When Mo₂LaO₇F in No. 13 is calculated with r²SCAN, the elastic modulus c11 is 90.7 GPa, the elastic modulus c12 is 15.7 GPa, the elastic modulus c13 is 16.6 GPa, the elastic modulus c22 is 135 GPa, the elastic modulus c23 is 76.6 GPa and the elastic modulus c33 is 178 GPa. We ran r2SCAN+rVV10 shifted to the HSE06 gap on C₂₄H₃₀N₈O₆S₂ in No. 2 and found that its refractive index in the long-wavelength limit is 1.82, its high-frequency relative permittivity is 3.30, its index of refraction n for 589 nm light is 1.93, its long-wavelength Δn is 0.470, its Δn(589 nm) is 0.670 and its absorption threshold for vertical transitions at α = 1 μm⁻¹ is 3.19 eV. We ran r²SCAN on PbCdK₂ in No. 63 and found that its B/G is 1.70, its longitudinal wave velocity is 2.43 km s⁻¹, its transverse elastic wave velocity vt is 1.40 km s⁻¹, its Debye velocity is 1.55 km s⁻¹, its T_Debye is 137 K and its amorphous limit of the lattice thermal conductivity is 0.25 W/m·K. When LuYCr2O8 in F222 is calculated with r2SCAN+U shifted to the HSE06 gap, the refractive index in the long-wavelength limit is 2.19, the high-frequency relative permittivity is 4.78, the index of refraction n for 589 nm light is 2.59, the long-wavelength Δn is 0.162, the Δn(589 nm) is 0.088 and the absorption threshold for vertical transitions at α = 1 μm⁻¹ is 2.31 eV. When InLa₂SbO₇ in No. 74 is calculated with r²SCAN, the average Bader volume per La atom is 18.2 Å^3, the average Bader volume per In atom is 12.0 Å^3, the average Bader volume per Sb atom is 9.3 Å^3 and the average Bader volume per O atom is 14.0 Å^3. We ran r²SCAN on SnLaBa in No. 139 and found that its modulus of rigidity is 18.8 GPa, its Young's modulus E is 46.7 GPa, its Poisson's ratio is 0.24, its volumetric mass density is 5.41 g/cm3, its K is 30.3 GPa and its universal anisotropy index A^U is 0.19. When Ag₄Ca₂F₉ in No. 15 is calculated with HSE06, the calculated band gap is 0.14 eV. We ran HSE06 on Pu₄Cs₃Br₁₂ in No. 71 and found that its calculated band gap is 0.00 eV. When Er3Pd8Sb4 in Fm-3m is calculated with r²SCAN, the formation enthalpy is -0.89 eV atom⁻¹. We ran HSE06 on Lu2NiGeO6 in R-3 and found that its calculated minimum direct energy gap is 5.25 eV. We ran r²SCAN on Eu5(PO4)3Cl in P63/m and found that its B/G is 1.90, its longitudinal wave velocity is 4.73 km s⁻¹, its transverse elastic wave velocity vt is 2.63 km s⁻¹, its Debye velocity is 2.93 km s⁻¹, its T_Debye is 358 K and its amorphous limit of the lattice thermal conductivity is 0.94 W/m·K. When Tl3YSc2Se6 in C2/m is calculated with r2SCAN+rVV10, the Vzz(Y) is 1.32 ×10²¹ V/m², the yttrium electric field gradient (EFG) asymmetry parameter is 0.58, the Vzz(Sc) is 0.164 ×10²¹ V/m², the scandium electric field gradient (EFG) asymmetry parameter is 0.28, the Sc quadrupolar coupling magnitude is 0.874 MHz and the highest nuclear quadrupole resonance frequency of scandium is 0.186 MHz. We ran r²SCAN on AlMgSrBa in No. 216 and found that its 400–700 nm absorption cross section per volume of a sphere in water in the small-particle limit is 29 μm²/μm³ and its 700–1350 nm absorption cross section per volume of a sphere in water in the small-particle limit is 7.4 μm²/μm³. We ran r2SCAN+U shifted to the HSE06 gap on NpFeAg₂O₆ in No. 12 and found that its calculated absorption edge offset above Eg is 0.17 eV, its absorption threshold for vertical transitions at α = 10 μm⁻¹ is 2.45 eV, its direct optical absorption coefficient α at λ = 589 nm is 0.49 per μm and its ideal solar conversion efficiency of a 0.5 micron thick PV cell without phonon-assisted absorption is 18.5 %. We ran r²SCAN on ZnCa₃O₄ in No. 65 and found that its calculated minimum direct energy gap is 3.70 eV. When Sr₃Si₂B₆O₁₆ in No. 2 is calculated with r²SCAN, the volume per atom is 10.6 Å^3/atom. We ran r²SCAN on Ba2Pt in Fm-3m and found that its interband contribution to ε2 at 3 eV is 4.5 and its interband contribution to ε2 at 5 eV is 4.6. We ran r2SCAN+rVV10 on KGeI₂Cl in No. 11 and found that its occupation n_3p per K atom is 6.0, its centroid of the occupied K 3p PDOS (E_VBM = 0) is -13.14 eV, its occupation n_4s per Ge atom is 1.9, its centroid of the occupied Ge 4s PDOS (E_VBM = 0) is -6.14 eV, its occupation n_4p per Ge atom is 1.8 and its occupation n_5p per I atom is 5.4. When Fe₂Tl₃Se₄ in No. 12 is calculated with r2SCAN+rVV10, the magnitude of the Fe spin magnetic moment with spin-orbit coupling is 3.28 Bohr magnetons. When BiCl in C2/m is calculated with HSE06, the calculated band gap is 1.01 eV. We ran r2SCAN+rVV10 on ZnYKSe₃ in No. 63 and found that its effective mass of electrons along the crystallographic a axis is 0.30 mₑ, its electron effective mass along [010] is 1.2 mₑ and its effective mass of electrons along the crystallographic c axis is 1.2 mₑ. When Rh3Se4 in P-1 is calculated with r²SCAN, the Rh 4d contribution to N(EF) in states per eV per Rh atom is 0.61 and the Se 4p contribution to N(EF) in states per eV per Se atom is 0.26. We ran r²SCAN on PdRuZr₆ in No. 139 and found that its occupation n_4d per Zr atom is 3.1, its centre of gravity of the occupied Zr 4d states with respect to the Fermi energy is -1.56 eV, its occupation n_4d per Ru atom is 7.4, its centre of gravity of the occupied Ru 4d states with respect to the Fermi energy is -2.38 eV, its occupation n_4d per Pd atom is 9.2 and its centre of gravity of the occupied Pd 4d states with respect to the Fermi energy is -3.89 eV. We ran r2SCAN+rVV10 shifted to the HSE06 gap on TlRbFr₂Cl₆ in No. 225 and found that its absorption threshold for vertical transitions at α = 10 μm⁻¹ is 4.45 eV, its direct optical absorption coefficient α at λ = 589 nm is 0.00 per μm and its ideal solar conversion efficiency of a 0.5 micron thick PV cell without phonon-assisted absorption is 0.0 %.